Calculated properties

Mg3FeO4 (Pm-3m, #221) by r2SCAN+U, with HSE06's ε∞ → ω_max(Γ) with LO–TO splitting 702 cm-1
NiTeO4 (P2/c, #13) by r2SCAN+U, with HSE06's ε∞ → ω_max(Γ) with LO–TO splitting 804 cm-1, zero-frequency birefringence 0.33